{"formula": "amorphous phase of In-Ga-Zn-O with 1:1:4 cation stoichiometry", "case": "48 Zn atoms, defect-free, melt-quenched sample 6", "xc": "r2SCAN", "remark": "not checked against measurements; a learned potential made the glass", "mean initial-state 1s binding energy of the 43 Zn atoms bound to 4 O minus that of all Zn atoms [eV]": 0.01, "mean initial-state 1s binding energy of the 5 Zn atoms bound to 5 O minus that of all Zn atoms [eV]": -0.11}
{"formula": "amorphous indium-zinc oxide (2:1 In:Zn)", "case": "24 Zn atoms, defect-free, melt-quenched sample 4", "xc": "r2SCAN", "remark": "not checked against measurements; a learned potential made the glass", "mean initial-state 1s binding energy of the 16 Zn atoms bound to 4 O minus that of all Zn atoms [eV]": -0.02, "mean initial-state 1s binding energy of the 8 Zn atoms bound to 5 O minus that of all Zn atoms [eV]": 0.04}